DFT results

Q: What does HSE06 give for the (Cd$_{\mathrm{In}}$–Cd$_{\mathrm{In}}$) defect complex in InP (indium phosphide) (charge -1, spin 1/2, about C2v symmetry, nucleus: Cd with 4 P at 2.54 to 2.60 Å, part of the defect, 2.6 Å from the atom with the most spin, mean of 2 alike) (remark: probably depends on the cell's size; the isotropic part lacks core polarization)?
A: The cadmium-111 principal hyperfine constant smallest in magnitude is 110 MHz, the intermediate-magnitude principal value of the ¹¹¹Cd hyperfine tensor is 168 MHz and the largest-magnitude principal value of the ¹¹¹Cd hyperfine tensor is 177 MHz.